Q: What does r²SCAN-D4//ωB97X-D3(BJ) give for the gas-phase dissociation PdOBr → PdO + Br (remark: not checked against measurements)?
A: The 0 K bond dissociation energy is 3.04 eV.

Task: estimate the CCSD(T)//ωB97X-D3(BJ) result for the gas-phase dissociation GaH2(OSiMe3) → GaH2 + OSiMe3 (remark: not checked against measurements).
Answer: 0 K bond dissociation energy 4.92 eV

Q: What does PBE0-D3(BJ)//ωB97X-D3(BJ) give for the gas-phase dissociation nPrCHO → CH3CH2CH2CO + H (parent molecule: butanal) (remark: not checked against measurements)?
A: The 0 K bond dissociation energy is 3.64 eV.

Task: estimate the CCSD(T)//ωB97X-D3(BJ) result for the gas-phase dissociation SiHEt2 → SiEt2 + H (remark: not checked against measurements).
Answer: 0 K bond dissociation energy 2.78 eV

Task: estimate the PBE0-D3(BJ)//ωB97X-D3(BJ) result for gas-phase ZrHCl<sub>3</sub> fragmenting into ZrHCl<sub>2</sub> and atomic chlorine (remark: not checked against measurements).
Answer: 0 K bond dissociation energy 5.06 eV

Task: estimate the r²SCAN-D4//ωB97X-D3(BJ) result for the gas-phase dissociation GaMe(PH3) → Ga(PH3) + CH3 (remark: not checked against measurements).
Answer: 0 K bond dissociation energy 2.26 eV

Task: estimate the B2GP-PLYP-D3(BJ)//ωB97X-D3(BJ) result for the unimolecular gas-phase decomposition of As(SH)<sub>3</sub> to As(SH)<sub>2</sub> + SH (remark: not checked against measurements).
Answer: 0 K bond dissociation energy 2.42 eV

Q: What does ωB97M-V//ωB97X-D3(BJ) give for gas-phase AlHF<sub>2</sub> fragmenting into AlF<sub>2</sub> and atomic hydrogen (remark: not checked against measurements)?
A: The 0 K bond dissociation energy is 3.70 eV.

Q: What does B2GP-PLYP-D3(BJ)//ωB97X-D3(BJ) give for the gas-phase dissociation MoCp(OMe) → Mo(OMe) + Cp (remark: not checked against measurements)?
A: The 0 K bond dissociation energy is 4.48 eV.

Task: estimate the r²SCAN-D4//ωB97X-D3(BJ) result for the gas-phase dissociation Co(EtCp)H → CoH + EtCp (remark: not checked against measurements).
Answer: 0 K bond dissociation energy 3.19 eV

Task: estimate the CCSD(T)//ωB97X-D3(BJ) result for the gas-phase dissociation Si(iPr)Cl2 → Si(iPr)Cl + Cl (remark: not checked against measurements).
Answer: 0 K bond dissociation energy 3.36 eV

Q: What does CCSD(T)//ωB97X-D3(BJ) give for the gas-phase dissociation YOCl → YCl + O (remark: not checked against measurements)?
A: The 0 K bond dissociation energy is 6.49 eV.

Q: What does B2GP-PLYP-D3(BJ)//ωB97X-D3(BJ) give for gas-phase SnCl<sub>2</sub>(AsH<sub>3</sub>) fragmenting into SnCl(AsH<sub>3</sub>) and atomic chlorine (remark: not checked against measurements)?
A: The 0 K bond dissociation energy is 3.95 eV.

Q: What does ωB97M-V//ωB97X-D3(BJ) give for the gas-phase dissociation RhCp(CNMe) → RhCp + CNMe (CNMe: methyl isocyanide) (remark: not checked against measurements; far from the other functionals; a ground state's spin is unsure)?
A: The 0 K bond dissociation energy is 1.67 eV.

Q: What does PBE0-D3(BJ)//ωB97X-D3(BJ) give for the gas-phase dissociation TiF(OH) → Ti(OH) + F (remark: not checked against measurements; a ground state's spin is unsure)?
A: The 0 K bond dissociation energy is 6.43 eV.

Q: What does B2GP-PLYP-D3(BJ)//ωB97X-D3(BJ) give for the gas-phase dissociation Mn(MeCp) → Mn + MeCp (remark: not checked against measurements)?
A: The 0 K bond dissociation energy is 2.25 eV.

Q: What does ωB97M-V//ωB97X-D3(BJ) give for the gas-phase dissociation ZnMe(OAc) → Zn(OAc) + CH3 (remark: not checked against measurements)?
A: The 0 K bond dissociation energy is 3.18 eV.

Task: estimate the PBE0-D3(BJ)//ωB97X-D3(BJ) result for the gas-phase dissociation BH(NMe3) → B(NMe3) + H (remark: not checked against measurements; a ground state's spin is unsure).
Answer: 0 K bond dissociation energy 3.46 eV

Task: estimate the r²SCAN-D4//ωB97X-D3(BJ) result for the gas-phase dissociation ZnCl(iPr-amd) → ZnCl + iPr-amd (iPr-amd: N,N'-diisopropylacetamidinato) (remark: not checked against measurements).
Answer: 0 K bond dissociation energy 3.62 eV

Q: What does ωB97M-V//ωB97X-D3(BJ) give for gas-phase WOI<sub>2</sub> fragmenting into WI<sub>2</sub> and atomic oxygen (remark: not checked against measurements)?
A: The 0 K bond dissociation energy is 7.54 eV.

Q: What does PBE0-D3(BJ)//ωB97X-D3(BJ) give for the separation of gas-phase Se(CF<sub>3</sub>) into neutral Se and CF<sub>3</sub> fragments (remark: not checked against measurements)?
A: The 0 K bond dissociation energy is 2.59 eV.

Task: estimate the ωB97M-V//ωB97X-D3(BJ) result for the gas-phase dissociation RuMe2 → RuMe + CH3 (remark: not checked against measurements).
Answer: 0 K bond dissociation energy 2.30 eV

Task: estimate the r²SCAN-D4//ωB97X-D3(BJ) result for the gas-phase dissociation HfCl2(OEt) → HfCl(OEt) + Cl (remark: not checked against measurements; the spin-orbit correction may lower a closed shell slightly too much).
Answer: 0 K bond dissociation energy 5.43 eV

Task: estimate the CCSD(T)//ωB97X-D3(BJ) result for the gas-phase dissociation Ru(NH2)2 → Ru(NH2) + NH2 (remark: not checked against measurements; a ground state's spin is unsure).
Answer: 0 K bond dissociation energy 3.23 eV

Q: What does PBE0-D3(BJ)//ωB97X-D3(BJ) give for the gas-phase dissociation WCl5(NHMe) → WCl5 + NHMe (remark: not checked against measurements)?
A: The 0 K bond dissociation energy is 2.19 eV.

Q: What does PBE0-D3(BJ)//ωB97X-D3(BJ) give for gas-phase NiOCl fragmenting into NiO and atomic chlorine (remark: not checked against measurements)?
A: The 0 K bond dissociation energy is 3.68 eV.

Task: estimate the PBE0-D3(BJ)//ωB97X-D3(BJ) result for the gas-phase dissociation RhH(chd) → RhH + chd (chd: 1,3-cyclohexadiene) (remark: not checked against measurements).
Answer: 0 K bond dissociation energy 2.06 eV

Task: estimate the B2GP-PLYP-D3(BJ)//ωB97X-D3(BJ) result for the gas-phase dissociation Y(SH) → Y + SH (remark: not checked against measurements; an atom's spin-orbit lowering may be too small).
Answer: 0 K bond dissociation energy 3.97 eV

Q: What does PBE0-D3(BJ)//ωB97X-D3(BJ) give for the gas-phase dissociation CH2I2 → CH2I + I (remark: not checked against measurements)?
A: The 0 K bond dissociation energy is 2.13 eV.

Task: estimate the B2GP-PLYP-D3(BJ)//ωB97X-D3(BJ) result for the gas-phase dissociation Y(MeCp) → Y + MeCp (remark: not checked against measurements; a ground state's spin is unsure; an atom's spin-orbit lowering may be too small).
Answer: 0 K bond dissociation energy 4.15 eV

Q: What does CCSD(T)//ωB97X-D3(BJ) give for the gas-phase dissociation SnClBr3 → SnBr3 + Cl (remark: not checked against measurements)?
A: The 0 K bond dissociation energy is 3.50 eV.

Task: estimate the CCSD(T)//ωB97X-D3(BJ) result for the unimolecular gas-phase decomposition of ZnCl<sub>2</sub>(AsH<sub>3</sub>) to ZnCl<sub>2</sub> + AsH<sub>3</sub> (remark: not checked against measurements).
Answer: 0 K bond dissociation energy 0.28 eV